r²SCAN+SOC gives tetragonal CuGeTa (P4/nmm) a formation enthalpy of -0.2 eV/atom.
PET-OMAD-S (machine-learned potential) gives tetragonal GaIn<sub>3</sub>P<sub>4</sub> (P-4m2) a formation enthalpy of -0.2 eV/atom.
TPSS gives monoclinic Br<sub>2</sub>PtTe (P2<sub>1</sub>/m) (remark: doubtful: it includes the strain energy of another functional's geometry) a formation enthalpy of -0.4 eV/atom.
LDA predicts that tetragonal As<sub>2</sub>Ca<sub>4</sub>Cs<sub>4</sub>PSb (I4mm) has a formation enthalpy of -0.9 eV/atom.